First-principles data

crystal  space group  theory  result
Ca3In2Ga  Cmmm  r2SCAN+rVV10  ΔHf -0.54 eV per atom
CaPtGa  P63/mmc  MS2  density of electronic states g(E) within roughly 0.2 eV on either side of the Fermi level 0.605 states/eV per atom
SrCaS2  R-3m  DFT-LDA  hole effective mass mh* harmonically averaged over directions 0.485 m_e
CsRbK2BeAs2  R3m  DFT (r2SCAN)  minimum optical phonon frequency ω_min at the Γ point (imaginary modes negative) 29.74 cm^-1